Relaxed structures from a DFT study of these cases:
- tricarbonyl(trimethylenemethane)ruthenium adsorbed on a full inhibitor layer of 3-hexyne (bound by hexyne + H* → C6H11*; 2.8 per nm²) on wurtzite CoO(0001) with 5.7 bridging OH per nm² (a model of cobalt's native oxide)
- the reaction Ru(tmm)(CO)3 → C7H5O3Ru* + H* (by C-H scission, and then H2O leaves to the gas; Ru(tmm)(CO)3 = tricarbonyl(trimethylenemethane)ruthenium) at a full inhibitor layer of 3-hexyne (bound by hexyne + H* → C6H11*; 2.8 per nm²) on wurtzite CoO(0001) with 5.7 bridging OH per nm² (a model of cobalt's native oxide)
- the reaction O-H* + Ru(tmm)(CO)3 → O-Ru(CO)3(tmm·H)* (Ru(tmm)(CO)3 = tricarbonyl(trimethylenemethane)ruthenium) at a full inhibitor layer of 3-hexyne (bound by hexyne + H* → C6H11*; 2.8 per nm²) on wurtzite CoO(0001) with 5.7 bridging OH per nm² (a model of cobalt's native oxide)
- the reaction Ru(tmm)(CO)3 → Ru(tmm)(CO)2* + CO (Ru(tmm)(CO)3 = tricarbonyl(trimethylenemethane)ruthenium) at a full inhibitor layer of 3-hexyne (bound by hexyne + H* → C6H11*; 2.8 per nm²) on wurtzite CoO(0001) with 5.7 bridging OH per nm² (a model of cobalt's native oxide)
- tricarbonyl(trimethylenemethane)ruthenium adsorbed on a full inhibitor layer of 3-hexyne (bound by hexyne + H* → C6H11*; 2.8 per nm²), less one molecule per cell, on wurtzite CoO(0001) with 5.7 bridging OH per nm² (a model of cobalt's native oxide)
- the reaction O-H* + Ru(tmm)(CO)3 → O-Ru(CO)3(tmm·H)* (Ru(tmm)(CO)3 = tricarbonyl(trimethylenemethane)ruthenium) at a full inhibitor layer of 3-hexyne (bound by hexyne + H* → C6H11*; 2.8 per nm²), less one molecule per cell, on wurtzite CoO(0001) with 5.7 bridging OH per nm² (a model of cobalt's native oxide)
- the reaction Ru(tmm)(CO)3 → Ru(tmm)(CO)2* + CO (Ru(tmm)(CO)3 = tricarbonyl(trimethylenemethane)ruthenium) at a full inhibitor layer of 3-hexyne (bound by hexyne + H* → C6H11*; 2.8 per nm²), less one molecule per cell, on wurtzite CoO(0001) with 5.7 bridging OH per nm² (a model of cobalt's native oxide)
- the reaction Ru(tmm)(CO)3 → C7H5O3Ru* + H* (by C-H scission, and then H2O leaves to the gas; Ru(tmm)(CO)3 = tricarbonyl(trimethylenemethane)ruthenium) at a full inhibitor layer of 3-hexyne (bound by hexyne + H* → C6H11*; 2.8 per nm²), less one molecule per cell, on wurtzite CoO(0001) with 5.7 bridging OH per nm² (a model of cobalt's native oxide)

They can include metastable forms and reference structures, such as a clean host or a free molecule. Learned potentials proposed many of the starting structures, and made any amorphous part.

A slab (C31Co48H60O58Ru), relaxed in r2SCAN+rVV10 with the first 40 atoms held:
198
Lattice="12.7368 0 0 -6.3684 11.0304 0 0 0 30" pbc="T T F"
H 1.754 0.906 6
H 8.122 0.905 6.001
H 0.161 3.662 6
H 6.529 3.664 6.001
H -1.429 6.42 6.001
H 4.937 6.42 6
H -3.023 9.176 6.001
H 3.343 9.177 6.001
O 1.616 0.841 6.953
O 7.983 0.842 6.953
O 4.662 0.851 7.036
O 11.029 0.853 7.035
O 0.023 3.599 6.952
O 3.07 3.609 7.035
O 6.391 3.6 6.953
O 9.437 3.61 7.036
O -1.568 6.356 6.953
O 1.477 6.366 7.035
O 4.799 6.357 6.953
O 7.845 6.368 7.035
O -3.161 9.113 6.953
O -0.115 9.124 7.035
O 3.206 9.114 6.953
O 6.253 9.125 7.036
Co -0.131 1.685 7.573
Co 6.237 1.686 7.574
Co -1.722 4.443 7.574
Co 4.645 4.444 7.575
Co -3.314 7.199 7.574
Co 3.053 7.201 7.575
Co -4.906 9.958 7.574
Co 1.461 9.959 7.574
Co 3.227 1.888 7.74
Co 9.595 1.89 7.74
Co 1.635 4.645 7.739
Co 8.002 4.647 7.74
Co 0.044 7.403 7.741
Co 6.411 7.405 7.74
Co -1.549 10.16 7.74
Co 4.818 10.162 7.739
O -0.062 1.923 9.488
O 4.792 4.533 9.52
O -1.681 4.657 9.514
O -3.228 7.352 9.524
O 3.163 7.353 9.527
O 1.531 10.111 9.545
O -4.825 10.152 9.481
O 6.322 1.801 9.561
O 3.237 1.834 9.674
O 9.474 1.855 9.709
O 1.653 4.601 9.696
O 7.871 4.627 9.707
O 0.029 7.342 9.715
O 6.378 7.39 9.684
O -1.548 10.1 9.691
O 4.753 10.135 9.687
Co 1.549 0.976 10.063
Co -0.06 3.77 10.107
Co 4.76 6.384 10.102
Co -3.233 9.219 10.099
Co 11.138 0.977 10.245
Co -1.642 6.477 10.241
Co 3.114 9.191 10.187
Co 7.858 0.879 10.295
Co 6.313 3.596 10.328
Co 9.499 3.746 10.282
Co 6.383 9.247 10.308
Co 4.776 0.899 10.427
Co 3.243 3.66 10.373
Co 1.632 6.44 10.379
Co 7.959 6.479 10.38
Co 0.012 9.184 10.421
O 1.471 0.974 11.948
O -0.121 3.817 12.028
O 4.864 6.228 12.009
O -3.334 9.272 11.996
O 3.137 9.15 12.124
O 11.117 1.007 12.226
O -1.649 6.483 12.184
O 7.912 0.817 12.283
O 6.375 3.443 12.287
O 3.292 3.617 12.325
O 9.46 3.746 12.269
O 6.385 9.282 12.266
O 4.691 0.864 12.38
O 1.708 6.384 12.377
O 7.962 6.519 12.368
O 0.009 9.144 12.402
Co 9.449 1.879 12.577
Co -0.003 1.965 12.67
Co 1.583 4.454 12.808
Co -1.664 4.667 12.828
Co 3.41 7.313 12.769
Co 6.282 7.401 12.809
Co 4.703 10.138 12.752
Co -4.774 10.282 12.768
Co 7.812 4.613 12.874
Co 0.026 7.245 12.934
Co -3.166 7.546 12.857
Co 3.03 1.772 13.034
Co 4.887 4.563 12.952
Co -1.727 10.016 12.954
Co 1.632 10.035 13.052
Co 6.34 1.658 13.194
O 1.292 2.732 13.948
O 4.843 7.711 14.095
O -2.305 8.668 14.24
O 2.474 0.218 14.28
H 2.662 8.534 14.514
H -0.068 4.279 14.592
H 2.48 5.652 14.587
H 4.836 8.531 14.607
H -1.614 8.216 14.749
O 4.399 10.491 14.651
O 7.602 4.766 14.789
O -0.462 6.771 14.808
H 1.332 2.436 14.876
H 5.224 3.739 14.938
C -1.102 4.506 14.858
H -0.404 10.88 14.874
C 6.162 0.934 15.008
H 11.085 2.444 14.999
C 2.284 9.428 15.027
C 5.233 4.836 15.058
H 2.659 3.988 15.19
C -1.259 5.841 15.236
C 6.543 5.302 15.293
H -4.494 9.183 15.314
C 3.319 10.332 15.339
C 2.732 5.038 15.465
C 2.08 0.205 15.569
C -1.78 3.369 15.585
H -3.028 6.941 15.637
H 0.409 8.571 15.577
H 6.713 9.991 15.631
H 9.876 3.537 15.659
H 7.701 6.948 15.923
C -4.971 9.944 15.945
H 2.944 2.043 15.969
C 4.126 5.365 15.952
H 4.218 6.446 16.043
C 1.242 9.077 16.064
H 1.96 5.241 16.209
C -2.35 6.275 16.179
H 9.662 1.202 16.285
C 5.779 1.313 16.284
C 6.824 6.404 16.277
H 5.996 7.108 16.338
C 2.294 1.269 16.379
H 6.799 3.224 16.465
H -2.935 5.413 16.491
H 0.825 9.981 16.5
C 9.643 0.148 16.574
H 2.191 7.253 16.729
H -0.085 2.961 16.843
H 11.762 0.143 17.014
C 6.078 2.581 16.953
C -1.15 3.167 16.96
H 4.238 4.955 16.965
H -1.3 7.947 17.093
H -1.251 10.391 17.062
H 2.343 11.008 17.113
C 1.785 8.167 17.161
C 5.193 0.42 17.3
H 5.232 3.113 17.377
C -1.797 7.023 17.392
C -4.855 9.506 17.399
H 11.142 2.344 17.516
H 7.545 8.477 17.502
C 4.462 10.856 17.48
H -1.252 4.069 17.567
H 7.921 5.073 17.606
H 4.286 0.8 17.75
C 7.107 5.796 17.658
H 2.587 8.651 17.723
H -3.816 9.552 17.732
H 4.53 9.782 17.673
C 1.908 1.453 17.827
H 1.749 3.625 17.775
H -1.073 6.415 17.938
H 1.007 7.886 17.873
H 0.837 1.282 17.972
H 6.231 5.282 18.054
H -2.608 7.279 18.075
H -5.455 10.11 18.075
Ru 6.926 1.176 18.337
C 2.257 2.844 18.343
H 3.331 3.028 18.264
H 10.729 0.332 18.442
H 7.39 6.571 18.373
H 2.405 0.722 18.474
C 8.424 2.308 18.814
O 9.19 3.084 19.173
C 1.082 10.623 19.338
H 1.982 2.955 19.392
C 5.832 1.797 19.677
O 1.308 9.75 20.045
O 5.128 2.198 20.491

A slab (C25Co48H52O59Ru), relaxed in r2SCAN+rVV10 with the first 40 atoms held:
185
Lattice="12.7368 0 0 -6.3684 11.0304 0 0 0 30" pbc="T T F"
H 1.754 0.906 6
H 8.122 0.905 6.001
H 0.161 3.662 6
H 6.529 3.664 6.001
H -1.429 6.42 6.001
H 4.937 6.42 6
H -3.023 9.176 6.001
H 3.343 9.177 6.001
O 1.616 0.841 6.953
O 7.983 0.842 6.953
O 4.662 0.851 7.036
O 11.029 0.853 7.035
O 0.023 3.599 6.952
O 3.07 3.609 7.035
O 6.391 3.6 6.953
O 9.437 3.61 7.036
O -1.568 6.356 6.953
O 1.477 6.366 7.035
O 4.799 6.357 6.953
O 7.845 6.368 7.035
O -3.161 9.113 6.953
O -0.115 9.124 7.035
O 3.206 9.114 6.953
O 6.253 9.125 7.036
Co -0.131 1.685 7.573
Co 6.237 1.686 7.574
Co -1.722 4.443 7.574
Co 4.645 4.444 7.575
Co -3.314 7.199 7.574
Co 3.053 7.201 7.575
Co -4.906 9.958 7.574
Co 1.461 9.959 7.574
Co 3.227 1.888 7.74
Co 9.595 1.89 7.74
Co 1.635 4.645 7.739
Co 8.002 4.647 7.74
Co 0.044 7.403 7.741
Co 6.411 7.405 7.74
Co -1.549 10.16 7.74
Co 4.818 10.162 7.739
O -0.062 1.844 9.514
O 6.342 1.806 9.534
O 4.755 4.527 9.518
O -1.631 4.601 9.512
O 3.165 7.332 9.529
O -3.239 7.351 9.516
O 1.562 10.042 9.517
O -4.82 10.116 9.506
O 3.233 1.842 9.699
O 9.535 1.866 9.696
O 1.634 4.612 9.696
O 7.96 4.626 9.709
O 0.037 7.348 9.696
O 6.362 7.382 9.696
O -1.551 10.132 9.697
O 4.769 10.148 9.704
Co 1.56 0.942 10.096
Co 7.926 0.851 10.145
Co -0.022 3.696 10.133
Co -1.626 6.448 10.136
Co 4.745 6.371 10.13
Co -3.207 9.208 10.113
Co 6.342 3.637 10.202
Co 3.151 9.163 10.202
Co 6.367 9.234 10.344
Co 4.802 0.927 10.43
Co 11.129 0.967 10.373
Co 3.201 3.679 10.408
Co 9.562 3.713 10.36
Co 1.62 6.445 10.41
Co 7.952 6.476 10.373
Co 0.012 9.185 10.401
O 1.528 0.894 12.012
O 4.819 6.162 12.04
O -3.245 9.176 12.027
O 7.994 0.63 12.052
O 6.419 3.544 12.144
O -0.035 3.644 12.051
O -1.669 6.424 12.054
O 3.216 9.077 12.14
O 9.581 3.721 12.345
O 6.351 9.241 12.331
O 4.799 0.922 12.418
O 11.079 0.997 12.368
O 3.159 3.659 12.371
O 1.633 6.447 12.381
O 7.895 6.512 12.378
O -0.04 9.156 12.358
Co 0.033 1.866 12.75
Co -4.742 10.159 12.711
Co 6.533 1.703 12.834
Co 7.905 4.609 12.847
Co -1.519 4.661 12.759
Co 3.351 7.233 12.8
Co 6.192 7.349 12.84
Co -3.165 7.417 12.772
Co 9.368 1.821 12.871
Co 4.866 4.442 12.896
Co 1.645 9.942 12.92
Co 4.683 10.134 12.875
Co 3.048 1.776 12.996
Co 1.475 4.55 13.031
Co -0.129 7.296 13.044
Co -1.716 10.046 13.034
O 1.397 2.6 14.095
O -0.154 5.443 14.095
O -1.839 8.196 14.095
O -3.435 10.889 14.122
O 7.931 1.978 14.214
O 4.757 7.533 14.184
H 2.563 8.493 14.566
H 7.877 2.832 14.676
H 5.587 3.034 14.7
H 4.727 8.343 14.71
O 7.594 4.663 14.806
O 4.279 10.399 14.799
H 1.305 2.432 15.037
C 5.297 4.056 14.983
H -2.006 8.239 15.042
H 7.46 8.819 15.041
C 2.119 9.413 14.967
O 10.96 2.814 15.068
H -0.254 5.398 15.052
H 0.691 0.25 15.274
H 3.279 3.488 15.308
C 6.406 4.86 15.292
H 0.257 8.445 15.336
C 3.114 10.336 15.35
C -3.581 10.942 15.467
H 6.699 6.89 15.732
C 4.029 4.108 15.809
H 3.618 5.126 15.812
H 4.818 0.201 15.852
C 0.942 9.113 15.871
H 9.273 1.285 16.042
C -1.65 3.42 16.033
C 7.351 9.288 16.026
C -4.991 10.76 15.957
H 0.356 10.014 16.072
C 3.832 0.072 16.297
C 6.328 6.011 16.256
H 6.309 9.176 16.333
C 9.273 0.285 16.477
H 1.295 4.102 16.465
H 5.3 6.22 16.549
H -4.747 8.743 16.725
H 8.294 0.148 16.936
H 1.264 0.182 16.946
O -2.246 7.171 16.959
H 2.06 7.633 16.982
H 11.357 0.354 17.055
H 8.237 5.555 17.142
H 4.747 2.646 17.227
C 4.218 3.6 17.24
C 0.874 4.73 17.241
H 1.145 5.776 17.191
C -1.924 6.095 17.186
C 1.356 8.445 17.184
C 10.388 0.154 17.514
C 7.217 5.747 17.472
H 0.507 2.138 17.731
H 3.264 3.447 17.75
Ru -1.288 4.355 17.657
H 0.496 8.034 17.722
C 3.741 0.074 17.8
H 4.803 4.301 17.837
H 1.86 9.148 17.851
H 4.054 10.177 17.938
H 6.881 4.879 18.042
H 5.809 0.64 18.143
H 7.224 6.612 18.139
H -3.306 10.313 18.137
H 3.308 1.014 18.168
H -0.847 9.932 18.182
H 10.239 0.859 18.333
C 0.111 2.81 18.482
C 0.591 4.156 18.521
C -1.269 10.9 18.459
C 9.894 3.757 18.608
O 9.004 3.368 19.21
H -0.236 2.346 19.397
C -0.087 5.021 19.435
H 0.155 6.076 19.428
H -1.342 10.939 19.547
H -0.438 4.615 20.376

A slab (C25Co48H52O59Ru), relaxed in r2SCAN+rVV10 with the first 40 atoms held:
185
Lattice="12.7368 0 0 -6.3684 11.0304 0 0 0 30" pbc="T T F"
H 1.754 0.906 6
H 8.122 0.905 6.001
H 0.161 3.662 6
H 6.529 3.664 6.001
H -1.429 6.42 6.001
H 4.937 6.42 6
H -3.023 9.176 6.001
H 3.343 9.177 6.001
O 1.616 0.841 6.953
O 7.983 0.842 6.953
O 4.662 0.851 7.036
O 11.029 0.853 7.035
O 0.023 3.599 6.952
O 3.07 3.609 7.035
O 6.391 3.6 6.953
O 9.437 3.61 7.036
O -1.568 6.356 6.953
O 1.477 6.366 7.035
O 4.799 6.357 6.953
O 7.845 6.368 7.035
O -3.161 9.113 6.953
O -0.115 9.124 7.035
O 3.206 9.114 6.953
O 6.253 9.125 7.036
Co -0.131 1.685 7.573
Co 6.237 1.686 7.574
Co -1.722 4.443 7.574
Co 4.645 4.444 7.575
Co -3.314 7.199 7.574
Co 3.053 7.201 7.575
Co -4.906 9.958 7.574
Co 1.461 9.959 7.574
Co 3.227 1.888 7.74
Co 9.595 1.89 7.74
Co 1.635 4.645 7.739
Co 8.002 4.647 7.74
Co 0.044 7.403 7.741
Co 6.411 7.405 7.74
Co -1.549 10.16 7.74
Co 4.818 10.162 7.739
O -0.057 1.837 9.515
O 6.33 1.817 9.535
O 4.751 4.529 9.521
O -1.62 4.59 9.512
O -3.244 7.345 9.517
O 3.163 7.334 9.525
O -4.821 10.112 9.506
O 1.559 10.055 9.512
O 3.232 1.846 9.702
O 9.545 1.869 9.693
O 1.635 4.607 9.698
O 7.954 4.629 9.711
O 0.038 7.348 9.692
O 6.362 7.384 9.697
O -1.562 10.136 9.696
O 4.769 10.148 9.705
Co 1.564 0.937 10.102
Co 7.923 0.87 10.125
Co -0.014 3.681 10.149
Co -1.625 6.442 10.118
Co 4.744 6.375 10.128
Co -3.211 9.201 10.116
Co 6.336 3.643 10.215
Co 3.147 9.166 10.19
Co 6.367 9.235 10.35
Co 4.798 0.93 10.437
Co 11.133 0.967 10.38
Co 3.203 3.679 10.422
Co 9.559 3.717 10.354
Co 1.621 6.442 10.404
Co 7.947 6.477 10.384
Co 0.008 9.189 10.383
O 7.997 0.684 12.03
O 1.554 0.858 12.015
O 4.811 6.184 12.037
O -1.654 6.409 12.035
O -3.239 9.151 12.032
O -0.005 3.601 12.069
O 3.189 9.085 12.128
O 6.415 3.559 12.161
O 9.579 3.733 12.334
O -0.039 9.158 12.334
O 6.345 9.249 12.339
O 4.811 0.916 12.426
O 11.088 0.993 12.372
O 3.166 3.658 12.389
O 1.632 6.443 12.371
O 7.884 6.521 12.39
Co -1.496 4.646 12.726
Co -4.732 10.128 12.732
Co 6.534 1.722 12.848
Co 0.069 1.817 12.786
Co 3.332 7.25 12.798
Co -3.152 7.385 12.762
Co 9.379 1.836 12.885
Co 4.867 4.473 12.901
Co 7.909 4.615 12.862
Co 6.177 7.367 12.856
Co 1.63 9.996 12.874
Co 4.66 10.131 12.862
Co 3.054 1.771 13.013
Co 1.481 4.541 13.034
Co -0.117 7.296 13.023
Co -1.713 10.037 13.015
O 1.421 2.537 14.146
O -0.137 5.44 14.081
O -1.803 8.175 14.078
O -3.443 10.911 14.131
O 7.935 1.984 14.23
O 4.717 7.565 14.182
H 2.288 8.622 14.588
H 7.885 2.828 14.71
H 4.662 8.392 14.683
O 10.982 2.78 14.76
H 5.542 3.187 14.8
O 7.636 4.685 14.83
O 4.242 10.318 14.793
H 1.461 2.195 15.047
C 5.307 4.238 15.022
H -0.243 5.349 15.034
H -1.921 8.109 15.03
C 1.976 9.609 14.963
H -4.219 8.827 15.209
H -0.179 9.676 15.193
C 6.462 4.991 15.291
C 3.078 10.396 15.345
H 6.564 10.485 15.347
H 3.262 3.784 15.365
C -3.482 10.791 15.48
H 6.976 7.002 15.644
H 3.654 5.459 15.673
H 4.032 1.472 15.817
C -1.681 3.302 15.78
C 4.023 4.435 15.808
C 0.721 9.56 15.809
H 0.522 7.406 15.87
C -4.279 9.613 15.974
C 6.456 6.205 16.184
C -5.739 9.986 16.216
C 3.476 0.661 16.289
H 10.177 1.052 16.364
H 1.203 4.014 16.431
H 5.443 6.55 16.381
H 6.383 9.107 16.422
C 9.38 0.326 16.507
H 8.432 0.865 16.516
H 0.699 10.399 16.505
C 0.611 8.242 16.573
O -2.428 6.901 16.8
H -3.838 9.197 16.882
C -2.085 5.838 17.056
H -5.827 10.667 17.067
C 0.735 4.557 17.244
H 8.195 5.506 17.245
H 1.506 8.066 17.177
H -0.261 8.222 17.23
C 4.152 4.117 17.301
H 0.985 5.609 17.314
H 0.418 1.923 17.456
H 4.729 3.203 17.451
Ru -1.439 4.096 17.485
C 7.215 5.912 17.48
C 3.497 0.604 17.785
H 3.177 3.981 17.772
H 4.661 4.92 17.834
H 4.175 10.051 17.794
C 3.244 10.621 17.831
H 5.625 1.022 17.973
H -1.151 10.341 18.046
H 6.695 5.182 18.1
H 7.35 6.826 18.062
H 2.431 9.93 18.057
H -3.578 10.884 18.148
H 3.152 1.561 18.195
C -0.042 2.507 18.245
C 4.889 0.306 18.349
C 9.681 3.412 18.267
C 0.39 3.854 18.443
H 9.682 0.304 18.654
O 8.736 2.983 18.745
H -0.431 1.947 19.088
H 4.898 0.355 19.441
C -0.361 4.614 19.392
H -0.147 5.67 19.498
H -0.757 4.114 20.267

A slab (C25Co48H52O59Ru), relaxed in r2SCAN+rVV10 with the first 40 atoms held:
185
Lattice="12.7368 0 0 -6.3684 11.0304 0 0 0 30" pbc="T T F"
H 1.754 0.906 6
H 8.122 0.905 6.001
H 0.161 3.662 6
H 6.529 3.664 6.001
H -1.429 6.42 6.001
H 4.937 6.42 6
H -3.023 9.176 6.001
H 3.343 9.177 6.001
O 1.616 0.841 6.953
O 7.983 0.842 6.953
O 4.662 0.851 7.036
O 11.029 0.853 7.035
O 0.023 3.599 6.952
O 3.07 3.609 7.035
O 6.391 3.6 6.953
O 9.437 3.61 7.036
O -1.568 6.356 6.953
O 1.477 6.366 7.035
O 4.799 6.357 6.953
O 7.845 6.368 7.035
O -3.161 9.113 6.953
O -0.115 9.124 7.035
O 3.206 9.114 6.953
O 6.253 9.125 7.036
Co -0.131 1.685 7.573
Co 6.237 1.686 7.574
Co -1.722 4.443 7.574
Co 4.645 4.444 7.575
Co -3.314 7.199 7.574
Co 3.053 7.201 7.575
Co -4.906 9.958 7.574
Co 1.461 9.959 7.574
Co 3.227 1.888 7.74
Co 9.595 1.89 7.74
Co 1.635 4.645 7.739
Co 8.002 4.647 7.74
Co 0.044 7.403 7.741
Co 6.411 7.405 7.74
Co -1.549 10.16 7.74
Co 4.818 10.162 7.739
O -0.067 1.849 9.514
O 6.339 1.809 9.534
O 4.75 4.53 9.519
O -1.635 4.605 9.512
O 3.163 7.335 9.528
O -3.243 7.355 9.516
O 1.559 10.044 9.517
O -4.824 10.12 9.505
O 3.226 1.845 9.699
O 9.531 1.868 9.696
O 1.631 4.615 9.696
O 7.956 4.632 9.709
O 0.035 7.349 9.697
O 6.361 7.386 9.696
O -1.554 10.134 9.697
O 4.766 10.152 9.705
Co 1.553 0.945 10.099
Co 7.922 0.852 10.145
Co -0.026 3.699 10.133
Co 4.744 6.375 10.127
Co -1.63 6.452 10.135
Co -3.211 9.211 10.112
Co 6.339 3.64 10.199
Co 3.149 9.165 10.202
Co 6.365 9.237 10.345
Co 4.797 0.93 10.427
Co 11.125 0.971 10.375
Co 3.197 3.681 10.409
Co 9.557 3.716 10.357
Co 1.619 6.448 10.411
Co 7.95 6.481 10.377
Co 0.008 9.186 10.4
O 1.519 0.897 12.015
O 4.821 6.168 12.037
O -3.249 9.182 12.025
O 7.991 0.628 12.052
O 6.415 3.545 12.14
O -0.038 3.651 12.052
O -1.673 6.431 12.054
O 3.218 9.08 12.14
O 9.575 3.723 12.34
O 6.351 9.245 12.332
O 4.794 0.924 12.413
O 11.075 1.002 12.37
O 3.156 3.661 12.372
O 1.638 6.449 12.381
O 7.896 6.515 12.378
O -0.038 9.156 12.357
Co -4.744 10.162 12.718
Co 6.526 1.701 12.825
Co 0.026 1.873 12.754
Co 7.899 4.608 12.849
Co -1.525 4.665 12.75
Co 3.354 7.234 12.803
Co -3.168 7.424 12.778
Co 6.195 7.352 12.842
Co 9.362 1.826 12.865
Co 4.865 4.446 12.888
Co 1.648 9.938 12.919
Co 4.684 10.137 12.877
Co 3.039 1.779 12.993
Co 1.472 4.554 13.037
Co -0.126 7.299 13.04
Co -1.719 10.05 13.031
O 1.387 2.614 14.099
O -0.159 5.462 14.089
O -1.846 8.213 14.099
O -3.437 10.903 14.122
O 7.92 1.983 14.203
O 4.761 7.534 14.185
H 2.569 8.486 14.574
H 7.868 2.829 14.679
H 5.575 3.053 14.691
H 4.733 8.343 14.713
O 7.589 4.677 14.803
O 4.283 10.392 14.8
H 1.3 2.442 15.041
C 5.291 4.074 14.981
H -0.265 5.434 15.046
H -2.022 8.284 15.043
H 7.467 8.835 15.026
C 2.123 9.407 14.971
O 10.85 2.927 15.108
H 0.696 0.266 15.291
H 3.265 3.53 15.295
C 6.403 4.872 15.293
H 0.27 8.426 15.349
C 3.114 10.336 15.344
C -3.576 10.951 15.468
H 6.698 6.899 15.748
H 4.826 0.208 15.84
C 4.022 4.135 15.804
H 3.626 5.157 15.817
C 0.944 9.113 15.874
H 9.253 1.293 15.993
C 7.359 9.294 16.016
C -4.983 10.767 15.963
C -1.718 3.523 16.072
H 0.348 10.012 16.053
C 3.842 0.079 16.292
C 6.334 6.014 16.269
H 6.317 9.178 16.321
H 1.248 4.142 16.374
C 9.263 0.305 16.453
H 5.31 6.219 16.578
H -4.739 8.741 16.708
H 8.285 0.169 16.914
H 1.279 0.176 16.959
H 11.346 0.413 17.026
O -2.237 7.27 17.035
H 2.072 7.669 17.026
H 8.253 5.538 17.123
H 1.166 5.816 17.11
H 4.697 2.637 17.203
C 4.202 3.608 17.229
C 0.877 4.776 17.17
C -1.907 6.193 17.249
C 1.358 8.479 17.204
C 10.38 0.217 17.493
C 7.24 5.737 17.47
H 0.48 2.192 17.661
H 3.246 3.485 17.743
Ru -1.271 4.443 17.685
H 0.5 8.074 17.747
C 3.759 0.082 17.795
H 4.816 4.283 17.826
H 1.853 9.202 17.856
H 4.057 10.254 17.949
H 6.904 4.869 18.04
H 5.799 0.752 18.119
H 7.264 6.598 18.141
H -3.244 10.288 18.141
H 3.278 1 18.159
H -0.772 10.033 18.183
H 10.223 0.946 18.289
C 0.135 2.866 18.436
C -1.239 10.983 18.449
C 0.641 4.201 18.46
C 9.945 3.878 18.708
H -0.179 2.402 19.362
O 9.075 3.508 19.351
C 0.025 5.075 19.407
H 0.288 6.126 19.394
H 5.06 0.003 19.537
H -0.292 4.673 20.361
